Compound, Symmetry, Theory, Remark, Formation energy per atom [eV per atom]
SrKSb, No. 194, rev-vdW-DF2, doubtful: it includes the strain energy of another functional's geometry, -0.83
Ag₂CaGeS₄, No. 23, PBEsol, -, -0.71
AlAg₆, No. 12, mBEEF, doubtful: it includes the strain energy of another functional's geometry, -0.06
ordered W₁.₅Mo₁.₅Al, No. 25, HSE06, -, -0.15
BiSc₄Te₂Se, No. 139, PBEsol, -, -1.16
Sn₈RhIr₅, No. 1, SevenNet-0 (machine-learned potential), -, -0.34
Pt₂WMoNbSi₆, No. 8, OFR2, doubtful: it includes the strain energy of another functional's geometry, -0.28
CsRbMgMnF6, Pmmm, mBEEF, -, -3.21